Relaxed structures from a DFT study of N on O's site near the interface of amorphous Al2O3 on amorphous InGa3Zn2O8

They can include metastable forms and reference structures, such as a clean host or a free molecule. Learned potentials proposed many of the starting structures, and made any amorphous part.

A periodic cell (Al104Ga60In20NO315Zn40, charge -1), relaxed in HSE06:
540
Lattice="11 11 0 -11 11 0 0 0 25.3497" pbc="T T T"
Ga -2.634 4.01 0.233
O 7.851 9.347 0.216
O -3.172 9.371 0.221
O 0.26 9.986 0.216
In 2.477 14.874 0.272
Ga -2.668 14.991 0.284
O 0.289 20.929 0.309
In 2.505 3.933 0.426
Zn -3.566 11.313 0.545
O -5.406 7.166 0.707
O 5.624 7.219 0.679
Zn 7.442 11.266 0.664
Zn -7.444 11.72 0.68
Zn 3.594 11.731 0.66
Ga -1.428 9.144 0.901
Ga 5.505 16.208 0.931
Ga -5.478 16.278 0.918
Ga 3.421 7.388 0.957
Ga 3.42 18.295 0.977
Ga -1.431 20.111 0.952
O 3.667 5.52 1.092
O -2.047 5.554 1.149
O 1.499 7.781 1.137
O 3.65 16.426 1.082
In -0.021 6.242 1.213
O -5.226 14.205 1.183
O 5.791 14.167 1.177
O -2.078 16.548 1.153
O 1.521 18.755 1.214
In -0.028 17.239 1.305
O -2.054 2.922 1.607
O -2.072 13.884 1.638
Zn -0.114 13.981 1.554
O 0.309 1.028 1.749
Zn -0.105 2.91 1.666
O 3.271 10.159 1.717
O 0.329 12.087 1.678
O -8.06 13.335 1.68
O 2.975 13.35 1.653
Zn 1.415 9.786 1.83
O -7.724 10.169 1.77
Zn -9.557 9.698 1.913
O -2.015 10.571 2.119
O 8.957 10.549 2.155
O -4.696 11.388 2.154
O 6.253 11.354 2.204
O 0.743 4.516 2.318
O -1.122 7.852 2.309
O 0.606 15.529 2.426
O -1.141 18.828 2.375
Ga -4.93 13.124 2.598
Ga 6.032 13.104 2.612
O -7.077 7.814 2.733
O 3.921 7.859 2.726
O -5.04 5.498 2.767
Zn -2.669 6.467 2.778
O -5.039 16.541 2.764
Zn -2.713 17.42 2.8
O -3.769 8.021 3.07
O 7.234 8.01 3.141
Ga 10.272 11.399 3.139
Ga -0.716 11.461 3.066
Zn -2.376 3.718 3.284
Ga -5.393 7.284 3.276
Ga 5.591 7.313 3.305
Zn -2.28 14.66 3.344
Ga 3.831 9.913 3.434
In -3.703 10.034 3.418
Ga 2.807 13.061 3.428
Ga -7.143 9.925 3.467
In 7.271 10.02 3.483
Ga -8.175 13.046 3.463
O 0.371 9.909 3.551
O 0.369 20.87 3.616
O -6.345 13.564 3.842
O 0.944 6.769 3.855
Ga -0.274 8.144 3.932
O 7.263 13.452 3.944
O 4.641 13.559 3.852
Zn -6.231 15.597 3.899
Zn 4.747 15.592 3.907
O 0.944 17.771 3.938
O -3.746 13.456 3.977
Ga -0.298 19.117 3.998
Ga 1.252 4.853 4.059
O 2.853 11.395 4.111
Ga 1.233 15.852 4.11
O -8.126 11.396 4.168
O -1.01 1.842 4.297
O -2.341 5.276 4.317
Zn 2.799 7.164 4.273
O -1.02 12.855 4.282
O -2.325 16.249 4.338
Zn 2.808 18.165 4.281
O -5.564 9.793 4.374
O 5.391 9.772 4.385
O 1.748 2.985 4.569
O 3.088 5.234 4.645
O 1.756 13.981 4.581
O 3.087 16.237 4.681
O -8.025 8.945 5.005
O 2.923 8.95 4.995
O -2.417 10.675 4.96
O 8.601 10.681 4.968
O -5.851 7.232 5.12
O 5.082 7.231 5.13
Zn -9.392 10.356 5.129
Zn 1.577 10.388 5.093
Ga -2.707 12.511 5.23
Ga 8.294 12.529 5.216
Ga -5.511 13.474 5.544
O -0.955 8.055 5.608
Ga 5.466 13.468 5.556
O -5.111 15.287 5.621
O 5.882 15.273 5.622
O -0.972 19.043 5.674
O 0.507 4.726 5.797
Zn -0.318 2.939 5.861
Ga -6.357 8.864 5.941
Zn -0.304 13.915 5.877
O 0.516 15.707 5.855
Ga 4.569 8.862 5.95
O 6.626 12.169 6.116
In -3.222 4.994 6.222
O -4.361 12.189 6.161
In -3.21 15.984 6.235
Zn 4.787 5.883 6.419
Zn 4.781 16.895 6.406
O -2.263 2.87 6.504
In 2.43 3.882 6.499
O -2.242 13.854 6.514
In 2.437 14.867 6.523
Zn -0.272 6.36 6.564
Zn -0.263 17.346 6.614
In -1.904 9.575 6.697
In 9.106 9.593 6.726
O 0.577 10.316 6.69
O 4.039 13.445 6.742
O -6.954 13.464 6.722
O 0.591 21.306 6.717
O -6.454 10.444 6.978
O 4.521 10.44 6.985
O -3.919 9.175 7.231
O 7.092 9.188 7.252
O 0.947 2.504 7.449
Ga -4.691 10.825 7.398
Ga 6.289 10.822 7.367
O -1.823 5.741 7.465
O 1.313 7.074 7.467
O 0.957 13.476 7.459
O -1.828 16.735 7.491
O 1.309 18.075 7.513
O -4.707 6.022 7.645
O 3.603 5.103 7.733
O 3.622 16.098 7.738
O -4.711 17.024 7.659
O -6.776 8.043 7.756
O 4.206 8.045 7.774
Ga 0.846 8.767 7.762
Zn -9.512 11.632 7.767
Zn 1.497 11.603 7.778
Ga 0.85 19.77 7.808
O -2.159 11.252 8.107
O 8.879 11.277 8.093
Ga -6.567 12.931 8.43
Ga 4.438 12.917 8.45
O -0.897 8.837 8.455
In -2.966 13.216 8.499
In 8.04 13.215 8.494
O -0.89 19.88 8.512
Ga -7.136 9.776 8.639
Zn 2.843 6.702 8.707
Ga 3.853 9.775 8.663
O -4.89 12.172 8.72
O 6.12 12.159 8.699
Zn 2.865 17.706 8.718
In -4.83 7.825 8.777
In 6.167 7.829 8.787
O -8.945 9.504 8.934
O 2.027 9.523 8.904
O -7.857 11.738 8.86
O 3.15 11.727 8.887
Ga -5.565 15.839 8.949
Ga 5.426 15.835 8.928
O -3.891 3.995 9.033
O -3.885 14.998 9.047
Ga 0.368 2.747 9.226
Zn -2.224 5.124 9.23
Ga 0.366 13.739 9.228
Zn -2.222 16.126 9.257
O -1.352 3.222 9.544
O -1.353 14.218 9.55
O -5.525 9.705 9.617
O 5.465 9.695 9.632
O -6.527 14.304 9.643
O 4.478 14.297 9.65
O 0.269 0.876 9.702
O 0.255 11.871 9.706
Ga 9.608 10.936 9.799
Ga -1.413 10.951 9.811
O 1.6 3.951 9.876
Ga -1.506 7.907 9.908
O 1.596 14.949 9.868
Ga -1.512 18.917 9.947
O -6.151 6.299 9.961
O 4.864 6.296 9.984
O -3.226 7.314 9.967
O -3.23 18.32 9.987
O -0.952 6.232 10.379
Zn -9.047 11.04 10.361
Zn 1.93 11.031 10.368
O -0.95 17.24 10.396
O 2.092 6.893 10.645
Zn 6.303 11.232 10.561
Zn -4.716 11.251 10.573
O -2.783 12.021 10.585
O 8.226 12.009 10.568
O 2.098 17.901 10.655
Ga 3.083 3.34 10.845
Ga 3.076 14.335 10.837
O -1.205 9.468 10.984
O -1.215 20.478 11.017
In 0.707 5.39 11.214
In 0.717 16.396 11.22
O 2.984 9.77 11.336
O -8.011 9.787 11.355
O -8.546 12.734 11.517
O 2.456 12.725 11.514
In -1.833 2.58 11.696
Zn -3.148 6.295 11.738
In -1.828 13.597 11.706
Ga 4.465 6.341 11.791
Zn -3.143 17.302 11.764
Ga 4.442 17.354 11.767
Ga 2.217 8.249 11.918
Ga 2.202 19.27 11.919
O 3.582 15.646 12.044
O -0.022 3.538 12.082
O -2.814 4.428 12.139
O 3.6 4.637 12.064
O -5.665 12.011 12.096
O 5.346 11.982 12.083
O -0.019 14.557 12.086
O -2.816 15.434 12.164
O -4.913 6.894 12.407
O 6.095 6.876 12.454
Zn 3.708 11.104 12.534
Zn -7.303 11.127 12.552
O -0.69 1.037 12.827
Ga 1.087 1.509 12.805
Ga -1.128 9.079 12.84
O -0.676 12.047 12.817
Ga 1.105 12.495 12.812
Ga -1.138 20.091 12.872
O 3.517 7.439 13.005
O -2.486 7.824 12.96
O 0.644 8.305 13.003
O 3.513 18.458 12.985
O -2.486 18.826 12.986
O 0.634 19.316 13.015
O 0.665 5.635 13.31
O 0.681 16.643 13.316
Ga -4.781 12.831 13.444
Ga 6.215 12.809 13.436
Ga -4.243 8.221 13.541
O -9.011 11.037 13.523
O 2.013 11.022 13.526
Ga 6.763 8.191 13.605
O -2.937 13.074 13.636
O 8.054 13.072 13.623
O -4.975 14.633 13.742
O 6.014 14.62 13.703
Al -3.165 4.068 13.831
O -4.414 10.013 13.794
O 6.569 9.985 13.826
Zn -6.843 15.118 13.801
Zn 4.145 15.109 13.771
Al 0.159 4.047 13.853
Al -3.152 15.078 13.863
Al 0.177 15.054 13.861
O 1.383 2.777 14.04
O 1.399 13.775 14.03
Al 0.738 7.049 14.295
Al 0.722 18.055 14.305
O -1.275 10.005 14.421
O 9.72 9.999 14.466
O -1.461 4.005 14.595
Ga -1.527 11.923 14.58
Ga 9.455 11.916 14.59
O -1.443 15.012 14.608
O -3.483 5.591 14.785
Al -7.227 7.495 14.829
O -3.479 16.584 14.833
Al 3.792 7.469 14.865
O 4.231 16.693 15.005
O 4.249 5.67 15.069
O -5.199 7.596 15.092
O -7.573 9.298 15.093
O 3.432 9.273 15.125
O -5.448 12.329 15.15
O 5.545 12.318 15.137
O 5.811 7.565 15.162
Al -8.95 10.451 15.156
Al 2.076 10.453 15.169
O 2.132 6.781 15.283
O -0.638 7.275 15.337
Al -4.485 10.812 15.333
O 2.127 17.811 15.28
Al 6.496 10.792 15.359
O -0.652 18.255 15.357
O 3.338 3.403 15.527
O 3.35 14.417 15.507
Al -5.098 5.776 15.621
Al -2.202 6.48 15.722
Al -5.076 16.733 15.71
Al 1.506 2.499 15.816
Al 1.54 13.509 15.807
O 0.888 15.29 15.845
Al 2.579 16.127 15.845
Al -2.21 17.462 15.785
O -0.433 1.897 15.875
O 0.857 4.282 15.862
Al 2.57 5.101 15.867
Al -1.02 8.995 15.929
O -2.888 11.329 15.925
O 8.085 11.354 15.926
O -0.405 12.893 15.868
O 0.708 9.663 16.028
O -8.69 11.941 16.048
O 2.36 11.953 16.039
Al -1.013 19.967 15.973
O 0.727 20.615 16.029
O -2.695 8.201 16.079
O -2.694 19.188 16.139
Al -6.161 13.668 16.2
Al 4.848 13.679 16.165
Al -1.148 3.545 16.376
Al -1.144 14.534 16.379
O -5.213 9.779 16.531
O 5.871 15.114 16.475
O 5.793 9.754 16.571
O -5.119 15.075 16.569
Al -4.362 8.192 16.734
Al -6.879 9.342 16.746
Al 6.651 8.168 16.817
Al 4.124 9.323 16.786
O -1.95 5.168 16.919
O -2.809 13.83 16.929
O -2.838 2.852 16.963
O -6.888 7.626 16.992
O 4.091 7.608 17.036
O -1.945 16.146 16.969
O -4.248 6.357 17.168
O -4.226 17.317 17.252
Al -3.613 4.407 17.355
Al -2.947 12.186 17.481
Al 8.041 12.188 17.491
Al -3.601 15.322 17.518
O 2.637 5.274 17.612
O -8.049 10.186 17.621
O 2.94 10.193 17.624
O 2.687 16.293 17.587
O -6.64 12.903 17.674
O 4.429 12.928 17.66
O 1.619 2.567 17.762
Al 1.189 9.639 17.761
O 1.668 13.569 17.752
Al 1.211 20.609 17.762
Al -8.266 12.006 17.909
Al 2.794 12.027 17.901
Al 2.885 6.954 18.13
O -0.739 9.147 18.106
Al 2.954 17.963 18.141
O -0.704 20.117 18.092
O -0.586 3.479 18.19
O 1.451 7.965 18.191
O -0.534 14.48 18.174
Al 1.248 4.33 18.338
O -4.381 11.624 18.335
Al 1.309 15.34 18.32
O 1.511 18.965 18.265
O 6.641 11.571 18.363
Al 0.015 1.804 18.519
O -4.061 8.519 18.457
O 6.931 8.473 18.543
O -1.532 11.842 18.484
O 9.466 11.821 18.466
Al 0.044 12.813 18.512
O 0.256 16.759 18.52
O 0.204 5.747 18.577
O -10.017 11.209 18.555
O 0.994 11.228 18.576
Al -1.45 5.071 18.933
Al -3.664 6.823 18.926
Al -0.181 7.457 18.922
Al -1.385 16.108 18.874
O -1.921 6.87 19.047
Al -3.649 17.754 19.02
Al -0.126 18.438 18.985
O -3.385 4.765 19.071
O -1.888 17.885 19.074
Al -5.84 12.521 19.228
Al 5.258 12.514 19.206
Al 9.583 10.26 19.327
N -3.309 15.593 19.319
Al -4.561 10.034 19.366
Al -1.468 10.278 19.35
Al 6.472 9.982 19.485
O -6.22 9.302 19.583
O 4.75 9.358 19.586
O 3.503 11.935 19.649
O -7.609 11.905 19.676
O 3.449 6.807 19.772
O 3.586 17.774 19.753
O 2.008 15.252 20.038
O 1.903 4.257 20.079
O -4.941 6.403 20.072
O 5.933 6.409 20.051
O 6.098 13.873 20.123
O 0.55 1.891 20.23
O -2.973 10.121 20.209
O 8.106 10.12 20.225
O 0.579 12.929 20.232
O -5.128 13.828 20.241
Al -9.88 11.151 20.45
Al 1.068 11.175 20.467
Al -4.991 15.666 20.509
Al 6.262 15.671 20.514
O 0.249 7.547 20.64
Al -5.993 7.81 20.602
Al 4.935 7.831 20.562
O -8.811 9.711 20.587
O 2.175 9.762 20.582
O -5.322 11.366 20.564
O 5.801 11.431 20.643
O -1.148 4.743 20.664
Al -7.127 10.431 20.663
Al 3.858 10.474 20.655
O -1.026 15.768 20.652
O 0.286 18.448 20.711
O -0.426 21.301 20.746
Al 2.928 5.521 20.829
O -0.487 10.378 20.774
Al 3.075 16.48 20.801
Al -2.553 15.016 21.036
Al 1.443 14.043 21.231
Al 1.331 3.036 21.25
O 4.336 4.626 21.413
O 6.359 8.655 21.405
O 4.496 15.567 21.36
Al 0.065 5.9 21.504
Al 1.777 8.19 21.52
O -4.63 8.547 21.529
Al 6.702 12.785 21.468
Al 1.832 19.136 21.538
Al -4.447 12.624 21.586
Al 0.213 16.772 21.6
O -2.738 13.347 21.809
O 1.809 6.283 21.94
O -7.289 8.224 21.864
O 3.667 8.193 21.855
Al -3.364 9.632 21.882
Al 7.743 9.551 21.864
O 1.98 17.271 21.913
O -3.716 4.858 22.029
O 8.37 13.333 21.987
O -3.845 15.852 21.951
Al -2.019 4.207 22.149
O -9.912 11.406 22.248
O 2.834 13.419 22.188
O 1.1 11.44 22.257
O -8.291 13.474 22.271
O 0.397 3.959 22.391
O 0.669 15.041 22.396
O -7.05 10.936 22.485
O 3.995 10.909 22.471
Al -0.331 10.281 22.596
Al 4.263 14.355 22.624
Al -0.261 21.166 22.566
O -1.161 6.118 22.744
O -1.861 9.167 22.746
O -4.042 11.101 22.719
Al -6.837 14.393 22.674
O -1.779 20.009 22.688
O 7.225 11.071 22.825
O 5.738 13.4 22.831
O -5.358 13.464 22.868
O 0.866 8.89 23.01
Al -8.464 11.838 23.036
Al 2.582 11.836 23.013
O -0.768 17.015 23.061
O 0.914 19.828 23.054
Al -4.338 5.773 23.423
O -5.919 6.372 23.405
O 5.144 6.435 23.402
Al -4.306 16.74 23.396
Al -1.699 7.553 23.53
Al -6.727 7.88 23.469
Al 4.296 7.921 23.45
Al -5.616 10.779 23.535
Al 5.478 10.815 23.475
Al 8.533 12.322 23.462
Al -2.183 12.98 23.534
Al -1.575 18.456 23.577
O -0.94 11.694 23.838
O 10.038 11.452 23.86
O -1.7 3.847 23.963
O -3.357 7.133 24.021
O 5.515 9.134 24.042
Al -0.035 15.34 23.952
O -3.283 18.094 23.951
Al 0.066 3.98 24.079
O -5.571 9.117 24.135
O -1.673 14.631 24.073
O -6.928 14.502 24.434
O 4.138 14.457 24.379
O 2.965 8.076 24.6
O 2.949 18.998 24.633
Al 1.109 8.465 24.747
O -8.868 11.587 24.693
O 2.163 11.647 24.673
O -4.305 4.599 24.826
O -3.461 12.937 24.791
Al -5.254 13.587 24.753
Al 5.793 13.568 24.752
O -4.308 15.627 24.828
Al 1.127 19.404 24.805
O -5.844 11.847 24.926
O 5.201 11.829 24.894
O 7.592 12.874 24.855
O 0.956 5.172 24.999
O -0.675 7.77 24.971
Al 6.681 8.164 24.984
O 0.614 13.78 25.022
O 0.52 2.608 25.079
Al -4.371 8.184 25.058
O 0.966 16.285 25.07
O -0.672 18.776 25.062
Al 0.425 0.764 25.234
Al 0.453 11.905 25.162
